Simulation summary

## Ni6V6O19Cl2 (P1), pair in the close arrangement
HSE06 results
remark: doubtful
theoretical largest gap near E_F: 1.942 eV
theoretical energy separation between the highest filled and lowest empty states: 1.942 eV
total magnetic moment per cell: 12 Bohr magnetons
largest single-site spin moment (m_max): 1.751 Bohr magnetons

## Cs3RbTe2 (P-4m2)
HSE06 results
theoretical largest gap near E_F: 2.516 eV
theoretical energy separation between the highest filled and lowest empty states: 2.516 eV

## Ca2MnTaO6 (P2_1/m)
r2SCAN50 results
remark: doubtful
theoretical largest gap near E_F: 5.694 eV

## Ca2Al2O5 (Ima2), S substituting for O (site 3 of 3), 1 in 20
DD-PBE0 results
theoretical largest gap near E_F: 6.636 eV
theoretical energy separation between the highest filled and lowest empty states: 6.636 eV

## K3TaNb2O9 (Pm), neutral O vacancy (V_O) (site 7 of 9), 30-site supercell
r2SCANh results
remark: doubtful: the moment doesn't fit the electron count, so bands are partly filled on this k-mesh
theoretical largest gap near E_F: 2.308 eV
theoretical energy separation between the highest filled and lowest empty states: 0.000 eV
total magnetic moment per cell: 1.5 Bohr magnetons
largest single-site spin moment (m_max): 0.312 Bohr magnetons

## LiH2SeI (Pmma)
CAM-B3LYP results
theoretical largest gap near E_F: 6.956 eV
theoretical energy separation between the highest filled and lowest empty states: 6.956 eV

## AgCl (R3m), neutral Cl vacancy (V_Cl) (site 2 of 3), 24-site supercell
mTASK results
theoretical largest gap near E_F: 3.117 eV
theoretical energy separation between the highest filled and lowest empty states: 0.000 eV
experiment: undoped AgCl (phase not stated): band gap 3.2 eV (50 K)

## scheelite-type YVO4 (I41/a), Ni substituting for V, 10% Ni
HSE06 results
remark: doubtful: the cells may be in different spin or electronic states, so their differences needn't come from the stated change
theoretical largest gap near E_F: 1.439 eV
theoretical energy separation between the highest filled and lowest empty states: 1.024 eV
total magnetic moment per cell: 3 Bohr magnetons
largest single-site spin moment (m_max): 1.551 Bohr magnetons
experiment: undoped YVO4 (I41/amd): optical gap 4.0 eV (approximate absorption edge)